{"compound": "BaFe2O3Se", "space_group": "P-31m", "method": "DFT-PBE", "calculated minimum direct band gap [eV]": 0.95}
{"compound": "Ag6Mo2O7ClF3", "space_group": "P3m1, no. 156", "method": "DFT-HSE06", "calculated minimum direct band gap [eV]": 3.59}
{"compound": "Pb2Bi2Te5", "space_group": "P-3m1, no. 164", "method": "DFT-HSE06", "calculated minimum direct band gap [eV]": 1.01}
{"compound": "Li3PS4", "space_group": "I-42m", "method": "DFT-HSE06", "calculated minimum direct band gap [eV]": 4.04}